Calculations on tetragonal Cu4O3(O2) [P-4m2] with GGA-PBEsol yield a net moment of 0.0 μB per atom.
With r²SCAN, we obtain for orthorhombic TaFe2Co3Sb3 [Imm2] a net moment of 1.0 μB per atom.
Calculations on monoclinic Rb2Ti2O5 (rubidium dititanate) [C2/m] with r2SCAN+U yield a net moment of 0.0 μB per atom.
Calculations on tetragonal Mn2FePt5 [P4/mmm] with r²SCAN yield a net moment of 0.6 μB per atom.
With GGA-PBEsol, we obtain for tetragonal CoSi4 [P4/mmm] a net moment of 0.0 μB per atom.
Calculations on orthorhombic LiZn2InSeS3 [Pmn2_1] with r2SCAN+rVV10 yield a net moment of 0.0 μB per atom.
Calculations on cubic Zr3Al2O [P4_132] with r²SCAN yield a net moment of 0.0 μB per atom.
With r²SCAN, we obtain for hexagonal FeWN2 [P6_3mc] a net moment of 0.0 μB per atom.
With rev-vdW-DF2, we obtain for orthorhombic CuGa2Al(NH3)Se5 [Pmn2_1] a net moment of 0.0 μB per atom.
With GGA-PBEsol, we obtain for tetragonal Ba2HfO4 [I4/mmm] a net moment of 0.0 μB per atom.
Calculations on orthorhombic TiHg3 [Cmcm] with r²SCAN yield a net moment of 0.0 μB per atom.
With r2SCAN+U, we obtain for tetragonal CuMg28MnO32 [P4/mmm] (remark: the magnetic order is undecided) a net moment of 0.0 μB per atom.
With HSE, we obtain for orthorhombic CdBe2S3 [Cmc2_1] a net moment of 0.0 μB per atom.
Calculations on orthorhombic RbBa2Hf2TaO9 [Cmcm] with r²SCAN yield a net moment of 0.0 μB per atom.
Calculations on Ir2BiSb5 [C2/m] with r2SCAN+rVV10 yield a net moment of 0.0 μB per atom.
Calculations on Ba2Ge2BN [Imm2] with r2SCAN+rVV10 yield a net moment of 0.0 μB per atom.